Calculated properties

| Compound | Space group | Functional | Bulk modulus [GPa] |
|---|---|---|---|
| monoclinic In2Sc3Te6Tl | C2/m | DFT-PBEsol | 38 |